Computed values

Q: What does r2SCAN give for Mo substituting for Al at the (110) antiphase boundary in cubic AlIr (Pm-3m) (fault vector 1/2[1-11], slid laterally off the ideal configuration)?
A: The magnetic moment of Mo (far from the fault) is 1.49 μB.